Task: estimate the DFT-PBE result for a Ti_V center in SbVSe4 (P-6m2) (at a (0001) biaxial strain of +2% (ordered structure's axes), site fraction 1/4).
Answer: DOS within ~0.4 eV of EF 0.507 states/eV per atom, spin polarization near the Fermi level 16.19 % and maximum site-projected spin moment 1.448 μ_B

Q: What does AM05 give for a neutral As_i center in lautite (CuAsS) (Pnma) (calculated in a cell of 24 atoms)?
A: The DOS within ~0.4 eV of EF is 0.154 states/eV per atom.

Q: What does DFT-PBEsol give for a B_C center in rock-salt TiC (site fraction 1/16)?
A: The DOS within ~0.4 eV of EF is 0.174 states/eV per atom.

Task: estimate the r2SCAN+D3(BJ) result for Pb substituting for Sn in KSnO3 (P4mm) (25% Pb) (remark: doubtful).
Answer: DOS within ~0.4 eV of EF 0.738 states/eV per atom